Calculated properties

Q: What does DFT-r2SCAN give for ordered Sn0.5Ge0.25Si0.25 (P-4m2, tetragonal)?
A: The ΔH_f is 0.10 eV per atom.

Task: estimate the WC result for B20 CoSi (P2_13, cubic) (remark: doubtful: it includes the strain energy of another functional's geometry).
Answer: ΔH_f -0.68 eV per atom
In experiments on it, the formation enthalpy is -24 kcal/mol (FeSi type).

Task: estimate the PBE+D3(BJ) result for a freestanding sheet of Janus PtSSe (P3m1, trigonal) (1 layer).
Answer: ΔH_f -0.27 eV per atom

Q: What does DFT-PBEsol give for Ag3Cu3Sn2 (Pm, monoclinic)?
A: The ΔH_f is 0.01 eV per atom.

Q: What does DFT-r2SCAN give for B3LiMg4N6 (Im-3m, cubic)?
A: The ΔH_f is -0.91 eV per atom.

Task: estimate the DFT-r2SCAN result for Ba2O6SnZr (P4/mmm, tetragonal) (remark: doubtful: it includes the strain energy of another functional's geometry).
Answer: ΔH_f -3.07 eV per atom

Task: estimate the DFT-PBE result for Nb2O16SbTaY4 (C2, monoclinic) (remark: doubtful: it includes the strain energy of another functional's geometry).
Answer: ΔH_f -2.95 eV per atom

Q: What does DFT-PBEsol give for Mn2Co21B6 (Fm-3m)?
A: The ΔH_f is -0.20 eV per atom.